Ge3Sn2SeTe4 (Cm); DFT-r2SCAN; E_f -0.14 eV atom⁻¹
Zn2Co4HfGe (P4/mmm); MACE-MPA-0 (machine-learned potential); E_f -0.25 eV atom⁻¹